When La3Ni3Al (Cmcm) is calculated with DFT-r2SCAN, the elastic constant (C44) is 25.7 GPa, the elastic constant (C55) is 4.0 GPa and the elastic constant (C66) is 4.1 GPa.
When Cs2Na(NH2)3 (P4_2/m) is calculated with DFT-r2SCAN, the nearest neighbours (N–H) is 1.02 Å, the nearest neighbours (Na–N) is 2.39 Å and the nearest neighbours (Cs–N) is 3.18 Å.
When Co8O2(AsO6)(AsO4)2 (C2/m) is calculated with r2SCAN+U, the mean Bader charge (Co) is 1.44 e, the mean Bader charge (As) is 2.82 e and the mean Bader charge (O) is -1.25 e.
We ran DFT-HSE06 on KMnIrP2 (I-4m2) and found that its computed band gap is 0.0 eV.
We ran r2SCAN+U shifted to the HSE06 gap on ZnMn2F6 (Pnnm) and found that its refractive index at 589 nm (along a) is 1.47, its refractive index at 589 nm (along b) is 1.50 and its refractive index at 589 nm (along c) is 1.49.
We ran DFT-r2SCAN on TaCoGe (Pnma) and found that its volume is 14 Å³ per atom.
When YCo4Si2 (P4_2/mnm) is calculated with DFT-r2SCAN, the Curie temperature is 655 K, the mean field temperature is 1030 K, the Curie Weiss temperature is 1030 K and the magnon bandwidth is 707 meV.
When Li3YI6 (C2) is calculated with r2SCAN+rVV10 shifted to the HSE06 gap, the refractive index at long wavelengths is 2.03, the electronic permittivity is 4.14, the refractive index at 589 nm is 2.11, the birefringence at long wavelengths is 0.015, the birefringence at 589 nm is 0.019 and the Abbe number is 20.